First-principles data

| crystal | space group | case | functional | remark | result |
|---|---|---|---|---|---|
| 18R-zinc sulphide | R3m, No. 160 | +1% uniaxial strain along [0001] | Stillinger-Weber (force field) | - | energy relative to the unstrained cell 0.379 meV/atom; uniaxial stress, positive in tension 0.620 GPa |
| ZrTi3O8 | C222 | -1.5% uniaxial strain along [001] | GFN1-xTB (tight binding) | - | energy relative to the unstrained cell 1.211 meV/atom; uniaxial stress, positive in tension -2.394 GPa |
| tetragonal Cu2ZnGeTe4 | I-42m, No. 121 | -1.5% uniaxial strain along [001] | GGA-PBEsol | - | energy relative to the unstrained cell 0.783 meV/atom; uniaxial stress, positive in tension -0.622 GPa |
| K4ZnP2 | C2221 | +3% biaxial strain in the (001) plane | r²SCAN | - | energy relative to the unstrained cell 6.644 meV/atom; mean in-plane stress, positive in tension 1.151 GPa |
| SrAuBi | P63/mmc | +1% biaxial strain in the (10-10) plane | r²SCAN | - | energy relative to the unstrained cell 1.336 meV/atom; mean in-plane stress, positive in tension 0.739 GPa |
| trigonal ZrWMo2N4 | P-3m1, No. 164 | -1.5% biaxial strain in the (11-20) plane, other dimensions held | GGA-PBE | doubtful | energy relative to the unstrained cell 13.11 meV/atom |
| 4H-silicon carbide | - | -2.4% uniaxial strain along [0001] | PET-OMat-S (machine-learned potential) | - | energy relative to the unstrained cell 10.34 meV/atom; uniaxial stress, positive in tension -13.21 GPa |
| W2MoS3Se3 | - | sheet, +1% biaxial strain in its plane | GFN1-xTB (tight binding) | - | energy relative to the unstrained cell 2.254 meV/atom; mean in-plane stress, positive in tension 1.149 N/m |
| hexagonal WSiC2 | P63mc, No. 186 | -1% biaxial strain in the (11-20) plane | PET-OMat-S (machine-learned potential) | - | energy relative to the unstrained cell 3.036 meV/atom; mean in-plane stress, positive in tension -3.971 GPa |
| LiOH | P4/nmm | -1.6% uniaxial strain along [110] | PBE+D3(BJ) | - | energy relative to the unstrained cell 0.683 meV/atom; uniaxial stress, positive in tension -1.288 GPa |
| beta-quartz silica | - | -1.5% uniaxial strain along [0001] | non-SCC DFTB (tight binding) | - | energy relative to the unstrained cell 0.884 meV/atom; uniaxial stress, positive in tension -1.411 GPa |
| monoclinic YScIn2N4 | Cm, No. 8 | +1% biaxial strain in the (100) plane | DFT-LDA | - | energy relative to the unstrained cell 3.059 meV/atom; mean in-plane stress, positive in tension 3.884 GPa |
| monoclinic BiSb3SeTe5 | Cm, No. 8 | -3% biaxial strain in the (100) plane | PBE+D3 | - | energy relative to the unstrained cell 13.83 meV/atom; mean in-plane stress, positive in tension -2.324 GPa |
| orthorhombic ordered Pb3SnSe1.5Te2.5 | Amm2, No. 38 | -0.5% biaxial strain in the (001) plane | GFN1-xTB (tight binding) | - | energy relative to the unstrained cell 1.172 meV/atom; mean in-plane stress, positive in tension -1.364 GPa |
| NbMoN2 | P-3m1 | +2.4% biaxial strain in the (10-10) plane, other dimensions held | PET-MAD-S 1.6 (machine-learned potential) | - | energy relative to the unstrained cell 27.15 meV/atom; mean in-plane stress, positive in tension 16.93 GPa |
| trigonal ordered W0.75Mo0.25S0.5Se1.5 | P3m1, No. 156 | -2.4% uniaxial strain along [11-20] | PET-OMat-S+D3(BJ) (machine-learned potential) | - | energy relative to the unstrained cell 6.834 meV/atom; uniaxial stress, positive in tension -4.842 GPa |